{"compound": "La4IrSe2S", "space_group": "P2/m", "method": "DFT-r2SCAN", "density of electronic states g(E) within roughly 0.4 eV on either side of the Fermi level [states/eV per atom]": 0.658}
{"compound": "YCo2P2", "space_group": "P4/nmm", "system": "substitutional zinc on the cobalt site (ZnCo) (4-fold site), 1 in 16", "method": "DFT-r2SCAN", "substitutional energy [eV]": 0.88}
{"compound": "perovskite KFeF3", "system": "substitutional oxygen on the fluorine site (OF), 4.17% O", "method": "MS-PBEl", "density of electronic states g(E) within roughly 0.4 eV on either side of the Fermi level [states/eV per atom]": 0.238, "degree of spin polarisation around EF [%]": -98.99, "total spin magnetic moment of the cell [μB]": 33, "largest atomic spin magnetic moment [μB]": 3.831}
{"compound": "Rh2Pd3", "system": "(0001) film, about 11 Å thick ({111} on the underlying cubic axes), with Ru for the outermost Rh", "method": "DFT-HSE06", "calculated Eg [eV]": 0.00}